crystal & space group & case & functional & remark & result \\
\hline
tantalum niobium selenide TaNb$_3$Se$_8$ & P2/m & - & GGA-PBE & - & density of electronic states g(E) within roughly 0.4 eV on either side of the Fermi level 0.645 states/eV per atom \\
molybdenum vanadium sulfide MoVS$_4$ & P$\bar{6}$m2 & substitutional Sb impurity at the Mo site, site fraction 1/4 & vdW-DF & - & density of electronic states g(E) within roughly 0.4 eV on either side of the Fermi level 0.421 states/eV per atom; near-E$_F$ spin polarization -17.82 %; net spin magnetization integrated over the cell 2.824 Bohr magnetons; largest local spin magnetic moment μ$_{spin}$ 0.711 Bohr magnetons \\
tungsten tin selenide WSnSe$_4$ & P$\bar{6}$m2 & - & GGA-PBEsol & doubtful: the average over energy may be far from the value at the Fermi level itself, and can even change the other way & density of electronic states g(E) within roughly 0.4 eV on either side of the Fermi level 0.296 states/eV per atom \\
barium yttrium copper oxide Ba$_2$YCu$_3$O$_8$ & P4/mmm & substitutional Cs impurity at the Ba site, site fraction 1/4 & r²SCAN & - & density of electronic states g(E) within roughly 0.4 eV on either side of the Fermi level 0.541 states/eV per atom \\
Be & P6$_3$/mmc & - & PBE+rVV10L & - & density of electronic states g(E) within roughly 0.4 eV on either side of the Fermi level 0.057 states/eV per atom \\
Be-Fe-Co compound BeFeCo$_2$ & Fm$\bar{3}$m & - & WC & doubtful & density of electronic states g(E) within roughly 0.4 eV on either side of the Fermi level 0.563 states/eV per atom; near-E$_F$ spin polarization 16.57 % \\
SnSTe & P3m1 & substitutional As impurity at the S site (site 1 of 2), site fraction 1/8 & rev-vdW-DF2 & - & density of electronic states g(E) within roughly 0.4 eV on either side of the Fermi level 0.411 states/eV per atom \\
scandium aluminum arsenide ScAlAs$_2$ & R$\bar{3}$m & substitutional S impurity at the As site, x_S = 12.5% & GGA-PBEsol & doubtful & density of electronic states g(E) within roughly 0.4 eV on either side of the Fermi level 0.275 states/eV per atom \\